Au₃AgCa [#63] | r²SCAN | calculated band gap with spin-orbit coupling 0.00 eV
Pu₂CuTlSe₄ [#63] | r2SCAN+rVV10 | nearest neighbours (Cu–Se) 2.43 Å | nearest neighbours (Pu–Se) 2.86 Å | nearest neighbours (Tl–Se) 3.26 Å
Cu₈CaP₄ [#87] | r²SCAN | unscreened plasma energy of free electrons 3.52 eV | least unscreened plasma energy over polarisations 2.82 eV | lowest plasmon 16.75 eV | sunlight absorbed by an opaque piece 53 % | daylight through a 10 nm film 30 % | width of hyperbolic range 0.00 eV
Cs8Ta6O19 [I4/m] | r²SCAN | shear modulus 8.4 GPa | Young's modulus 22.9 GPa | Poisson ratio 0.36 | density 5.87 g/cm³ | hydrostatic bulk modulus 25.3 GPa | universal anisotropy index 0.59
HgNa₅F₈ [#82] | r²SCAN | sizes of spin moments (with spin-orbit coupling, Hg) 0.31 μB
MnAg₅Cl₁₂ [#12] | r2SCAN+rVV10 | mean Bader basin volume (Ag) 17.6 Å³ | mean Bader basin volume (Mn) 8.4 Å³ | mean Bader basin volume (Cl) 26.6 Å³
CoGdGe [#62] | r²SCAN | net magnetic moment 0.00 μB/atom
Co3TiO8 [P63mc] | HSE06 | calculated least direct gap 2.57 eV
NiScLaP₂ [#186] | r²SCAN | permittivity at 633 nm (ε1) 7.6 | permittivity at 633 nm (ε2) 15
PtCaBa₂O₆ [#225] | r²SCAN | magnetisation 0.16 T | spin polarisation at Fermi level -100 %
NbP₂O₇ [#4] | r2SCAN shifted to the HSE06 gap | refractive index at long wavelengths 1.73 | electronic permittivity 3.00 | refractive index at 589 nm 2.00 | birefringence at long wavelengths 0.091 | birefringence at 589 nm 0.386 | onset of direct absorption at 1 per μm 1.99 eV
NpAlNaO₅ [#15] | r2SCAN+U | mean Bader charge (Na) 0.90 e | mean Bader charge (Al) 2.56 e | mean Bader charge (Np) 2.91 e | mean Bader charge (O) -1.28 e
NpLi₂GeSe₄ [#10] | r²SCAN | sizes of spin moments (with spin-orbit coupling, Np) 2.91 μB
Bi₄Pd₅Mg₄ [#160] | r²SCAN | electrons per atom (filled shells, Pd 4d) 9.5 | band centre from the Fermi level (filled shells, Pd 4d) -3.21 eV | electrons per atom (filled shells, Bi 6s) 1.8 | band centre from the Fermi level (filled shells, Bi 6s) -11.22 eV | electrons per atom (filled shells, Bi 6p) 3.8 | band centre from the Fermi level (filled shells, Bi 6p) -3.21 eV
VPbKO₄ [#62] | r²SCAN | distance to the next valence band 0.00 eV
Sn₂SbO₆ [#136] | HSE06 | calculated band gap 0.00 eV
Bi₃Y₈SbTe₄ [#166], 121Sb Mössbauer effect | r2SCAN+rVV10 | isomer shift against InSb (Sb) 1.72 mm/s | quadrupole coupling (Sb) -0.69 mm/s | field gradient Vzz (Sb) 1.58 ×10²¹ V/m² | field gradient's asymmetry (Sb) 0.00
Cs₃SbO₄ [#62] | r2SCAN+rVV10 | mean electron effective mass 0.47 m_e
Ga₃Ru₂La₃ [#12] | r²SCAN | formation energy -0.56 eV/atom
Sc3Ag [Immm] | r²SCAN | bulk modulus 66 GPa
BaCaLa2Ni [P4/mmm] | r²SCAN | net magnetic moment 0.00 μB/atom
ReAmH₉ [#194] | r²SCAN | volume 8.6 Å³/atom
SnRuLa [#12] | r²SCAN | mean interband ε2 from 800 to 2500 nm 26
NiCoCaP₂ [#119] | r²SCAN | nearest neighbours (Co–P) 2.26 Å | nearest neighbours (Ni–P) 2.26 Å | nearest neighbours (Ca–P) 2.97 Å